Calculated properties

At the mBEEF level, the (100) surface of Y3AsS2 [Immm] (7.9 Å film) shows a work function of 3.0 eV.

According to r2SCAN+SOC, the (100) facet of Pt₂AgZn₂ [P4/mbm] (11.0 Å slab) has a work function of 4.7 eV.